We ran rev-vdW-DF2 on the decomposition of RuH(PF3)2* to RuH(PF3)* + PF3* on Si-covered Ru/Si-terminated RuSi(110) (CsCl structure type) at 12.3 Si/nm² (surface cell area 0.97 nm²) (remark: the surface itself rearranges) and found that its Ru-P distance in the transition state (breaking bond) is 3.13 Å, its magnitude of the transition state's imaginary frequency (rigid slab) is 54 cm-1, its net Bader charge on the adsorbate in the transition state is -0.91 e and its zero-point correction to the forward barrier is -0.03 eV.